Within transition-state theory on CCSD(T)//PBE0-D3(BJ), the gas-phase reaction SiMe3(NHMe) → SiHMe3 + HN=CH2 (remark: not checked against measurements) is found to have a log10 of the high-pressure rate constant in s⁻¹ (200 °C) of -25.7, a log10 of the high-pressure rate constant in s⁻¹ (300 °C) of -19.1 and a log10 of the high-pressure rate constant in s⁻¹ (400 °C) of -14.4.